With DFT (r2SCAN), we obtain for interstitial C at the metastable form of the coincidence interface of Al-terminated θ-CuAl2(001) with Ta-terminated WC-type TaN(0001) (area per solute 1.08 nm², supercell with 3:15 surface cells, rotation angle 15°, in-plane strains in TaN of 0.1% and -3.7%) (remark: not checked against measurements; an idealized interface, with no sites tried inside the TaN; the clean interface may be only metastable; the host has moments that may be an artifact; the conductor would break within itself first; the fracture surfaces are metastable) a free surface segregation energy, bulk CuAl$_{2}$ interstitial site → TaN fracture surface (negative when surface-bound) of -1.39 eV.